Computed values

Task: estimate the PBEsol+U result for Gd2CN2O2 [P-3m1] (+1.5% biaxial strain in the (0001) plane, other dimensions held).
Answer: net magnetic moment μ 2.00 μB per atom

Q: What does DFT-PBEsol give for MoMnBa2O6 [I4/m] (at the lattice parameters of Sr2MnMoO6) (remark: doubtful)?
A: The net magnetic moment μ is 0.11 μB per atom.

Q: What does DFT-HSE06 give for ReSnS2Se2 [C2/m]?
A: The net magnetic moment μ is 0.46 μB per atom.

Task: estimate the DFT-r2SCAN result for In3Ir4Fe [P4/mmm].
Answer: net magnetic moment μ 0.55 μB per atom

Q: What does DFT-r2SCAN give for CoRhMnSi [F-43m] ((001)-plane biaxial strain: -3%)?
A: The net magnetic moment μ is 1.25 μB per atom.

Task: estimate the DFT (LDA) result for C8H28F6N2O4V2 [P-1].
Answer: net magnetic moment μ 0.04 μB per atom

Q: What does DFT-PBEsol give for Ni7CoB4 [Amm2] (under uniaxial strain of -1% in the [001] direction)?
A: The net magnetic moment μ is 0.05 μB per atom.

Q: What does DFT-HSE06 give for FeN [F-43m] (at the lattice parameters of ZnN)?
A: The net magnetic moment μ is 0.02 μB per atom.

Task: estimate the DFT-PBEsol result for BiCoTi [F-43m] (at the lattice parameters of TiCoSb).
Answer: net magnetic moment μ 0.00 μB per atom

Q: What does WC give for Ca2Fe2Cu [Immm] (remark: not the ground state)?
A: The net magnetic moment μ is 0.84 μB per atom.

Task: estimate the PBEsol+U result for Mn2YBaO6 [P4/mmm].
Answer: net magnetic moment μ 0.69 μB per atom

Q: What does vdW-DF2 give for Sn3Co8Cu4Si [R-3m]?
A: The net magnetic moment μ is 0.02 μB per atom.

Task: estimate the DFT (LDA) result for Co3Si [Pm-3m] (magnetic moments reversed on every other (111) plane).
Answer: net magnetic moment μ 0.00 μB per atom

Task: estimate the vdW-DF-cx result for InPd4Co [Cmmm] (at the lattice parameters of AuPd4In).
Answer: net magnetic moment μ 0.38 μB per atom

Q: What does DFT-PBEsol give for IrRb2Cl2Br4 [I4/mmm] (remark: doubtful: the smearing may have much effect on the result)?
A: The net magnetic moment μ is 0.10 μB per atom.

Task: estimate the HLE17 result for RhCo4Ir3 [P4mm] (P = 6 GPa).
Answer: net magnetic moment μ 1.13 μB per atom

Task: estimate the SCAN result for MnSO4 [Cmcm] (-2.4% biaxial strain in the (001) plane).
Answer: net magnetic moment μ 0.83 μB per atom

Task: estimate the AM05 result for Pt7Co2 [P-31m].
Answer: net magnetic moment μ 0.68 μB per atom

Task: estimate the v2-sregTM result for Cr3CP [Cmcm] (spins alternating (100) planes).
Answer: net magnetic moment μ 0.00 μB per atom

Task: estimate the DFT-PBEsol result for PdIr3Mn [Imm2] (remark: not the ground state).
Answer: net magnetic moment μ 0.34 μB per atom

Task: estimate the DFT-r2SCAN result for Ga2MnMgCa [P4/mmm].
Answer: net magnetic moment μ 0.23 μB per atom

Task: estimate the PBEsol+SOC result for CrO [P42/mmc] ((001)-plane biaxial strain: -1.6%).
Answer: net magnetic moment μ 0.00 μB per atom

Q: What does MS-PBEl give for rutile VO2 [P42/mnm] (spins parallel)?
A: The net magnetic moment μ is 0.33 μB per atom.

Q: What does DFT-r2SCAN give for Fe2Sb3 [R-3c]?
A: The net magnetic moment μ is 0.87 μB per atom.